{"formula": "ZnInGaO4", "sg": "R3m, no. 160", "case": "Zr incorporated on the In sublattice, ordered host, 1×10²⁰ defects per cm³ in charge state +1, excluding free-carrier scattering", "xc": "r2SCAN + T-matrix and Boltzmann transport", "remark": "this method missed its lab check on dopants that give free carriers; the defect's scattering is probably a little low; the change in the bonds probably reaches beyond the atoms calculated; the real, disordered material conducts heat much less well", "lattice thermal conductivity at 300 K (perpendicular to c) [W/(m K)]": 25.8, "lattice thermal conductivity at 300 K (along c) [W/(m K)]": 18.9}
{"formula": "4H-SiC", "sg": "P63mc, no. 186", "case": "C vacancy, 4H polytype, quasicubic carbon site, +2 charge state, defect density 1 × 10²⁰ cm⁻³, without phonon-electron scattering, orientational average", "xc": "PBEsol (partly with r2SCAN force constants) + T-matrix and Boltzmann transport", "remark": "the same calculation in r2SCAN missed its lab check on dopants that give free carriers; the defect's scattering is probably a little low; from a small supercell, whose images affect the defect strongly; a lower structure may have been missed; this charge state may not be the stable one", "lattice thermal conductivity at 300 K (free paths limited by boundaries to 20 nm) [W/(m K)]": 23.7, "lattice thermal conductivity at 300 K (free paths limited by boundaries to 100 nm) [W/(m K)]": 47.4, "lattice thermal conductivity at 300 K (free paths limited by boundaries to 1000 nm) [W/(m K)]": 81.1}
{"formula": "Si", "case": "interstitial C atom, charge state 0, 1×10²⁰ defects per cm³", "xc": "r2SCAN + T-matrix and Boltzmann transport", "remark": "this method missed its lab check; rough, as its electronic state depends on the k-points; rough, as an atom is too loosely held to be harmonic", "lattice thermal conductivity at 300 K (free paths limited by boundaries to 20 nm) [W/(m K)]": 13.0, "lattice thermal conductivity at 300 K (free paths limited by boundaries to 100 nm) [W/(m K)]": 23.9, "lattice thermal conductivity at 300 K (free paths limited by boundaries to 1000 nm) [W/(m K)]": 35.7}
{"formula": "AlN", "case": "Ni incorporated on the Al sublattice, neutral defect with 3 unpaired electrons, directionally averaged", "xc": "PBEsol (partly with r2SCAN force constants) + T-matrix and Boltzmann transport", "remark": "the same calculation in r2SCAN missed its lab check; leaves out scattering by the defect's spin or reorientation", "lattice thermal conductivity at 300 K (1e17 defects/cm³) [W/(m K)]": 312, "lattice thermal conductivity at 300 K (1e18 defects/cm³) [W/(m K)]": 307, "lattice thermal conductivity at 300 K (1e19 defects/cm³) [W/(m K)]": 271, "lattice thermal conductivity at 300 K (1e20 defects/cm³) [W/(m K)]": 163, "lattice thermal conductivity at 300 K (1e21 defects/cm³) [W/(m K)]": 64.2}
{"formula": "Ge", "case": "Au at a substitutional site, [defect] = 1×10²⁰ cm⁻³, q = -1, ignoring scattering from mobile carriers", "xc": "r2SCAN + T-matrix and Boltzmann transport", "remark": "this method missed its lab check on dopants that give free carriers; rough, as its electronic state depends on the k-points; sensitive to a small gap between the defect's levels", "lattice thermal conductivity at 300 K (with only the defect's mass change) [W/(m K)]": 39.6, "lattice thermal conductivity at 300 K (with only the defect's force-constant change) [W/(m K)]": 24.0}
{"formula": "monoclinic HfO2", "case": "vanadium incorporated on the Hf sublattice, +1 charge state, 1 × 10²⁰ defects per cm³, excluding scattering by free carriers, isotropic average", "xc": "HSE06 (partly with r2SCAN force constants) + T-matrix and Boltzmann transport", "remark": "the same calculation in r2SCAN missed its lab check on dopants that give free carriers; the defect's scattering is probably a little low; the host's anharmonic force constants fit less well than usual", "lattice thermal conductivity at 300 K (with only the defect's force-constant change) [W/(m K)]": 9.19}
{"formula": "β-Ga2O3", "sg": "C2/m", "case": "Er on Ga's site, octahedral Ga site, neutral, 1e20 defects/cm³, axes b < c < a", "xc": "r2SCAN + T-matrix and Boltzmann transport", "remark": "this method missed its lab check", "lattice thermal conductivity at 300 K (along a) [W/(m K)]": 10.7, "lattice thermal conductivity at 300 K (along b) [W/(m K)]": 17.7, "lattice thermal conductivity at 300 K (perpendicular to a and b) [W/(m K)]": 13.5}
{"formula": "cubic diamond (C)", "case": "interstitial B atom, q = +1, no scattering by free electrons or holes", "xc": "r2SCAN + T-matrix and Boltzmann transport", "remark": "this method missed its lab check on dopants that give free carriers; rough, as it's largely extrapolated to long waves", "lattice thermal conductivity at 300 K (1e21 defects/cm³) [W/(m K)]": 198}